Computed values

With rVV10, we obtain for monoclinic ReSnS4 [#8] an avg. distance from Re to its 6 NNs of 2.469 Å.